- surface reaction cyclo[CH(SiI3)CHCHCHCH](ads) → Cp(ads) + SiI3(ads) on δ-Ni2Si(100) with Ni termination (b < a < c setting): optB88-vdW//rev-vdW-DF2 (remark: not checked against measurements) reaction energy (each species adsorbed separately) -1.31 eV
- SiN(CH3)2(ads) + H(ads) → HN(CH3)2(ads) + Si(ads) on Si-terminated CoSi2(111): RPBE//rev-vdW-DF2 (remark: not checked against measurements) reaction energy (each species adsorbed separately) 0.29 eV
- amorphous SiOCN with 11 at.% H (Si40O40N18C10H14 model), reaction Si-C + HF → Si-F + H-C of one molecule with one Si-C bond, one typical scissile bond of 1.88 Å, first coordination shell of the attacked Si: 2 O, 1 N, 1 C, of the leaving C: 2 H, 2 Si at 106°, 106° and 129° from the bond: rev-vdW-DF2 on r²SCAN+rVV10 geometries (remark: the same calculation in r2SCAN+rVV10 missed its lab check on reaction energies; the glass is a bond-switching model) reaction energy (from the free gas and the empty glass, negative if favourable) -0.14 eV
- α-cristobalite SiO2(101) with 4.9 single silanols per nm², reaction O-MoCl2(OH)2* + H2O → O-MoCl(OH)3* + HCl (co-reactant's ligand exchange; following O-H* + MoCl5 → O-MoCl4* + HCl and then O-MoCl4* + H2O → O-MoCl3(OH)* + HCl and then O-MoCl3(OH)* + H2O → O-MoCl2(OH)2* + HCl; the grafted Mo is bonded to one O of the surface), 1.63 nm² cell: RPBE//r²SCAN+rVV10 (remark: not checked against measurements; other bonds change too) reaction energy (from the separated reactants to the separated products) 0.10 eV, reaction energy (from the separated reactants to the adsorbed products, before desorption) 0.11 eV, desorption energy of the gaseous product -0.01 eV